Task: estimate the transition-state theory on HSE06-D3(BJ)//r2SCAN+rVV10 result for the reaction O-H* + HfCpCl3 → O-HfCl3* + CpH (HfCpCl3 = trichloro(cyclopentadienyl)hafnium) at a full inhibitor layer of acetylacetone (enol) (bound by Hacac + OH* → C5H7O2* + H2O; 3.3 per nm²) on amorphous HfO2 with 6.7 OH per nm² (1.19 nm² cell, gas at 10 Pa) (remark: not checked against measurements; a surface atom is drawn up, over an unknown barrier; an unconfirmed saddle; one patch of a glass that a learned potential made; with estimated vibrations).
Answer: base-10 logarithm of the unimolecular rate constant from the adsorbed state in s⁻¹ at 250 °C -10.4